{"formula": "lanthanum rhodium germanide (La3Rh4Ge4)", "sg": "Immm, orthorhombic", "xc": "PBEsol", "rise of the highest Raman-active line for 1% of linear compression [cm⁻¹]": 15.3}
{"formula": "W2Si", "sg": "I4/mcm", "xc": "r²SCAN", "rise of the highest Raman-active line for 1% of linear compression [cm⁻¹]": 20.7}
{"formula": "AlGe2Bi", "sg": "Cc, monoclinic", "xc": "r²SCAN+rVV10", "rise of the highest Raman-active line for 1% of linear compression [cm⁻¹]": 15.4}
{"formula": "lanthanum nickel silicide (LaNiSi2)", "sg": "Cmcm, orthorhombic", "xc": "PBEsol", "rise of the highest Raman-active line for 1% of linear compression [cm⁻¹]": 20.5}
{"formula": "SnHgAg2TeSe3", "sg": "Cm, monoclinic", "xc": "r²SCAN+rVV10", "rise of the highest Raman-active line for 1% of linear compression [cm⁻¹]": 10.1}
{"formula": "LaCoGe2", "sg": "Cmcm", "xc": "r²SCAN", "rise of the highest Raman-active line for 1% of linear compression [cm⁻¹]": 13.6}
{"formula": "InCdSbTe", "sg": "R3m, rhombohedral", "xc": "r²SCAN+rVV10", "rise of the highest Raman-active line for 1% of linear compression [cm⁻¹]": 7.54}
{"formula": "MgPt7Ge2", "sg": "I4/mmm", "xc": "r²SCAN", "rise of the highest Raman-active line for 1% of linear compression [cm⁻¹]": 15.5}